DFT results

Within r2SCAN+rVV10, the (010) face of TcLi₃O₅ [#7] is found to have a VBM depth below vacuum (semi-local functional) of 6.18 eV and a semilocal EA of 4.30 eV. IrB₃S₃ [#8] was studied in r2SCAN, where its bulk modulus K equals 165 GPa. Si: the Si(001) surface with 1 B, 4 P and 1 H added, structure 4c5c32 was studied in r2SCAN, where its energy relative to the starting structure equals -4.18 eV. TiN/HfO₂/SiO₂ (t_HfO₂ = 1.9 nm, t_SiO₂ = 0.7 nm, 2 Zr at cap plane, 3 N at O plane, 4 Mo at contact plane) was studied in PBEsol, where its W_sep equals 7.47 J m⁻². LaLi₃As₂ [#164] was studied in r2SCAN, where its ΔHf equals -1.18 eV per atom. Within r2SCAN, La₃WO₉B [#173] is found to have a calculated band-gap energy of 3.78 eV. Within PBEsol, SnHgTl₂Te₄ [#121] is found to have a calculated band-gap energy of 0.00 eV. potassium-doped SnSe with a dopant concentration of 10^20.1 cm⁻³, annealed at 275 °C after growth at 700 °C, an anion share of 1 and a hydrogen partial pressure of 10^−2.5 bar was studied in VASP (PBEsol with hybrid band edges), where its base-10 logarithm of the hole concentration per cm³ equals 20.12 and its log10 of the compensating charge density in cm⁻³ equals 16.88. Within r2SCAN+rVV10, In₂Au₃ [#164] is found to have a crystallographic density Dx of 13.10 g/cm3, an energy relative to the most stable decomposition products of 17 meV/atom, an atomization energy per atom of 3.55 eV per atom and a N(EF) of 0.25 per eV per atom. NV⁻ in diamond at (+1.5, +1.5, 0)% strain, 2.4% ¹³C was studied in r2SCAN hyperfine tensors in a cluster-correlation expansion (single nuclei), where its inhomogeneous spin coherence time equals 0.487 µs. Ag(100)|MgO|MnO at +1.5% strain was studied in VASP (PBE+U), where its Φ equals 2.89 eV, its E_ord equals 41.3 meV, its overlayer stress equals -1.11 N/m and its W_sep equals 0.410 J m⁻². CaTc3Co3P4 [P-6m2] was studied in r2SCAN, where its ΔHf equals -0.66 eV per atom. Within r2SCAN, GaAcGe [#156] is found to have a net spin moment of 0.00 μ_B/atom. Al₄Y₃C₅ [#156] was studied in r2SCAN, where its ΔHf equals -0.28 eV per atom. Within r2SCAN, the (10-10) face of SnCuTb₃S₇ [#173] is found to have a surface energy of 0.59 J m⁻². a solid solution of 30 mol% MgTe in ZnTe, Li-doped at a level of 10^17.3 cm⁻³, after growth at 1000 °C with anion share 0.8 was studied in our DFT code (r2SCAN), where its base-10 logarithm of the hole concentration per cm³ equals 18.44, its acceptor level EA equals 0.0935 eV, its log10 concentration at the solubility limit (at./cm³) equals 20.77 and its chemical potential excess over saturation equals -1.11 eV.